DFT results

HISS gives RbCl (R3m, #160) a conduction-band effective mass of 0.44 m0. Experiment gives RbCl (Fm-3m) an electron mass of 1.03 m_e (polaron mass, cyclotron resonance).